DFT results

Calculations on the iron cobalt boride Fe3CoB4 (space group Cm, #8) with r2SCAN (remark: doubtful: it relaxed to a cell whose proportions differ from the given one's by over 8%) yield a B0 of 265 GPa. Calculations on Ti6CO2 (space group Pnnm, #58) with MACE-MPA-0 (machine-learned potential) yield a B0 of 206 GPa. Calculations on Ca3Mg4 intermetallic (space group I4/mmm, #139) with PBEsol yield a B0 of 27 GPa. Calculations on Ag8Cu (space group C2/m) with EAM (force field) yield a B0 of 109 GPa. With SevenNet-0 (machine-learned potential), we obtain for NaReF6 (space group Fm-3m) a B0 of 26 GPa. With r2SCAN, we obtain for Mg5PdIn2 intermetallic (space group I4/mmm, #139) a B0 of 59 GPa. Calculations on La2PdZn intermetallic (space group P21/m, #11) with PET-MAD-S 1.6 (machine-learned potential) (remark: doubtful: it relaxed to a cell whose proportions differ from the given one's by over 8%) yield a B0 of 52 GPa. Calculations on Hf3TaRh2 (space group P4/mmm) with PBEsol yield a B0 of 179 GPa. Calculations on InAgCdMgS4 (space group Cm, #8) with PET-MAD-S 1.6 (machine-learned potential) yield a B0 of 54 GPa. Calculations on SnGeSi5C (space group I-4, #82) with PBEsol yield a B0 of 100 GPa. With PET-OMat-S (machine-learned potential), we obtain for the vanadium zirconium chromium nitride V2ZrCrN4 (space group Pmmm, #47) a B0 of 226 GPa. With PET-OMat-S (machine-learned potential), we obtain for In7As3Sb4 (space group R3m, #160) a B0 of 40 GPa. Calculations on Bi3SbTe6 (space group P21/m, #11) with r2SCAN yield a B0 of 20 GPa. Calculations on the potassium lithium silver selenide K4LiAg3Se4 (space group I-42m, #121) with PBEsol yield a B0 of 30 GPa. Calculations on scandium monogermanide (space group P21/m, #11) with r2SCAN yield a B0 of 97 GPa. With PET-OMAD-S (machine-learned potential), we obtain for Sr2CaAg6 intermetallic (space group P6/mmm, #191) a B0 of 44 GPa. With PBEsol, we obtain for the francium copper silver antimonide Fr3Cu2AgSb2 (space group C2/m, #12) a B0 of 18 GPa. Calculations on BaCaNi intermetallic (space group P21/m, #11) with PBEsol yield a B0 of 18 GPa. Calculations on ZrTiV4N2 (space group Imma) with PET-OMat-S (machine-learned potential) yield a B0 of 192 GPa. With SevenNet-0 (machine-learned potential), we obtain for the yttrium scandium nitride YSc2N (space group R-3m, #166) a B0 of 85 GPa. With PET-OMat-S (machine-learned potential), we obtain for ordered Ta2.5Nb1.5N3 (space group C2/m, #12) a B0 of 286 GPa. Calculations on Ti2Ni2AlBi intermetallic (space group I-42d, #122) with MACE-MPA-0 (machine-learned potential) yield a B0 of 108 GPa. Calculations on TaZr2Se4STe (space group Cm, #8) with rVV10 yield a B0 of 34 GPa. With PET-OMat-S (machine-learned potential), we obtain for ordered MgGeP0.5Sb0.5As (space group C2, #5) a B0 of 50 GPa. With MACE-MPA-0 (machine-learned potential), we obtain for Ti3Si5C8 (space group P3m1, #156) a B0 of 178 GPa. With MACE-MPA-0 (machine-learned potential), we obtain for MnFe2Co8Ni intermetallic (space group Cmm2, #35) a B0 of 152 GPa. With r2SCAN, we obtain for CoPt2Cu2 intermetallic (space group R-3m, #166) a B0 of 205 GPa. Calculations on Ag2MgSiTeS3 (space group Cm, #8) with r2SCAN yield a B0 of 55 GPa. Calculations on the scandium niobium bismuth arsenide Sc2Nb2BiAs (space group Cmcm, #63) with SevenNet-l3i5 (machine-learned potential) yield a B0 of 94 GPa. With PBEsol, we obtain for Mn10FeOs (space group P1) a B0 of 321 GPa. With PBEsol, we obtain for InAlSe2 (space group C2/c) a B0 of 22 GPa. With PET-OMAD-S (machine-learned potential), we obtain for GaB3N3P (space group P3m1, #156) a B0 of 232 GPa.